crystal & symmetry & theory & ε″ (interband, 3 eV) & ε″ (interband, 5 eV) \\
\hline
HfZr3Si2 & Fmm2 & r2SCAN meta-GGA & 16 & 8.1 \\